First-principles data

RbZnBe3F9 (P-6c2)
functional: r2SCAN
largest component of the Pockels tensor: 0.45 pm/V
(n³r)_max: 1.18 pm/V
highest n³r normalized by the relative permittivity in the field direction: 0.27 pm/V

Ag1 S1 Te1 Y1 (#166)
functional: r2SCAN+rVV10
cv at 298 K: 0.267 kJ/(kg K)

Ga1 Ni2 Sb1 Zr2 (#122)
functional: HSE06+SOC
intrinsic S at T = 600 K (DOS scattering model): -562 μV/K
intrinsic S at T = 900 K (DOS scattering model): -406 μV/K

CaTe2 (I4/mcm)
functional: HSE06+SOC
intrinsic carrier concentration at 300 K: 2.9e+14 cm^-3
intrinsic carrier concentration at 600 K: 2.8e+17 cm^-3
intrinsic carrier concentration at 900 K: 3.6e+18 cm^-3

Ga2 Mg1 Se3 Te1 (#1)
functional: r2SCAN+rVV10 and r2SCAN
longitudinal e_max: 0.20 C m⁻²
maximum longitudinal piezoelectric strain coefficient: 3.5 pC/N
maximum shear piezoelectric charge constant: 6.9 pC/N
unsigned hydrostatic piezo coefficient dh: 0.6 pC/N
longitudinal piezoelectric g constant maximised over direction: 41.3 mV m/N
highest electromechanical coupling constant K² (thickness mode): 0.6 %

Ag1 Al1 P2 Se6 (#5)
functional: r2SCAN and r2SCAN+rVV10
ε_inf: 7.71
ε_ionic: 3.62
index of refraction (n): 2.78
birefringence δ: 0.805
sub-gap reflectivity R: 0.221
high-frequency polarizability α∞: 38.9 Å³ per formula unit

Cu1 Ge2 Hf1 (#129)
functional: r2SCAN
pressure coefficient of the highest-frequency mode: 3.3 cm-1/GPa
Gruneisen parameter of the highest phonon mode: 1.79
γ_min for phonon modes with ω ≥ 50 cm-1: 1.24
K: 131 GPa

Cu2 Hg1 In2 S5 (#8)
functional: r2SCAN
DOS at EF with SOC: 0.005 per eV per atom